Simulation summary

compound; symmetry; system; theory; remark; result
monoclinic Ga2O3; -; Be substitutional on Ga adjacent to a Cl substitutional on O, charge +1, spin 1/2, on the Ga site with 4 O at a mean 1.84 Å and the O site with 3 Ga at a mean 1.91 Å, about C1 symmetry, nucleus: Ga with 6 O at 1.91 to 2.10 Å, 2.1 Å from the atom with the most spin; HSE; the sign means little, as η is near 1; "nuclear quadrupole coupling constant (NQCC) of gallium-69 14.1 MHz; electric field gradient asymmetry parameter 0.96"
wurtzite GaN; P63mc; F on N's site next to Li on Ga's site, charge +1, spin 1/2, about Cs symmetry, nucleus: Ga with 4 N at 1.93 to 1.94 Å, 1.94 Å from the atom with the most spin; HSE; -; "nuclear quadrupole coupling constant (NQCC) of gallium-69 8.37 MHz; electric field gradient asymmetry parameter 0.56; spin-up minus spin-down electron count in the atom's Voronoi cell -0.004 electrons; s-orbital spin population in the atom's PAW sphere -0.006 electrons; integrated p spin density inside the atomic PAW sphere -0.009 electrons; integrated d spin density inside the atomic PAW sphere 0.010 electrons"